Calculated properties

## Y3TiN4 (space group Pm-3m)
PBEsol results
density of electronic states g(E) within roughly 0.2 eV on either side of the Fermi level: 0.205 states/eV per atom

## NbMoN₂ (space group P6̄m2), at 7.5 GPa
rev-vdW-DF2 results
density of electronic states g(E) within roughly 0.2 eV on either side of the Fermi level: 0.385 states/eV per atom

## PdNi (space group P6̄m2)
AM05 results
density of electronic states g(E) within roughly 0.2 eV on either side of the Fermi level: 1.940 states/eV per atom
Fermi-surface average of v_F: 2.058 10⁵ m/s
spin polarization near the Fermi level: -81.61 %
largest atomic spin magnetic moment: 0.815 Bohr magnetons

## mercurous bromide (space group P6₃mc)
rev-vdW-DF2 results
remark: doubtful
density of electronic states g(E) within roughly 0.2 eV on either side of the Fermi level: 0.478 states/eV per atom
Fermi-surface average of v_F: 3.372 10⁵ m/s

## ordered NiGe₀.₂₅Si₀.₇₅ (space group R3), -3.6% biaxial strain in the (0001) plane
PBE results
density of electronic states g(E) within roughly 0.2 eV on either side of the Fermi level: 0.477 states/eV per atom
E_strain: 24.62 meV atom⁻¹
average in-plane normal stress (+ tensile, − compressive): -8.633 GPa

## Hf₂ZrCN₂ (space group I4/mmm)
PBE results
density of electronic states g(E) within roughly 0.2 eV on either side of the Fermi level: 0.246 states/eV per atom

## Sc₃CoBC₃ (space group Cm), +1.5% uniaxial strain along [100]
LDA results
density of electronic states g(E) within roughly 0.2 eV on either side of the Fermi level: 0.422 states/eV per atom
E_strain: 1.945 meV atom⁻¹
uniaxial tensile stress (negative in compression): 4.238 GPa

## TiTaSeTe₃ (space group P3m1), on the lattice of WTaSeTe3
LDA results
density of electronic states g(E) within roughly 0.2 eV on either side of the Fermi level: 0.930 states/eV per atom